DFT results

PET-OMat-S (machine-learned potential) predicts that orthorhombic TaZr2HfSi4 (space group Pmm2) has a lowest optical phonon frequency at Γ (imaginary shown as negative) of -53.05 cm^-1.
MACE-MPA-0 (machine-learned potential) gives cubic SnHfSr2O6 (space group Fm-3m) (pressurized to 2 GPa) a lowest optical phonon frequency at Γ (imaginary shown as negative) of -165.1 cm^-1.
PW91 gives an isolated sheet of MoS2 (uniaxial strain of +3% parallel to the shortest primitive vector) a lowest optical phonon frequency at Γ (imaginary shown as negative) of 268.2 cm^-1.
PBE+D3(BJ) gives ZnCl2 (space group I-42d) a lowest optical phonon frequency at Γ (imaginary shown as negative) of 76.72 cm^-1, a mean high-frequency relative permittivity of 3.111, a polarization-averaged long-wavelength refractive index of 1.764 and a linear birefringence (e-ray index minus o-ray index) of 0.038. Measurements on it find a refractive index of 1.687 (α, at 589 nm, lower of two principal indices).
DFT (PBEsol) gives a sheet of ZrPtS4 (-1% uniaxial strain in its plane, at right angles to a shortest lattice vector) a lowest optical phonon frequency at Γ (imaginary shown as negative) of -128.8 cm^-1.
DFT (PBEsol) gives orthorhombic SnZrO4 (space group Cmmm) (-3% biaxial strain in (010), no Poisson relaxation) a lowest optical phonon frequency at Γ (imaginary shown as negative) of -27.95 cm^-1.
PET-OMat-S (machine-learned potential) predicts that cubic WCoSr2S6 (space group Fm-3m) has a lowest optical phonon frequency at Γ (imaginary shown as negative) of -136.1 cm^-1.
DFT (PBEsol) gives rhombohedral NbNaS3 (space group R3c) a lowest optical phonon frequency at Γ (imaginary shown as negative) of 10.64 cm^-1.